We ran LAK on r2SCAN geometries on an O atom (neighbours Ga at 1.84 Å (which has 3 O), Zn at 1.88 Å (4 O), In at 2.15 Å (6 O), In at 2.61 Å (7 O); 2.95 Å from the defect) at an O vacancy (charge +1; the missing O was bonded to 1 In, 2 Ga and 1 Zn; nearest metals Ga at 1.8 Å, Ga at 1.9 Å, In at 2.7 Å, Zn at 2.9 Å and Zn at 3.7 Å) in amorphous InGaZnO4 of low density (5.24 g/cm³) (remark: a learned potential made the glass; this form is never the stable one in HSE06) and found that its local s spin magnetization inside the PAW sphere is 0.005 electrons and its p spin population ρp inside the atom's PAW sphere is 0.058 electrons.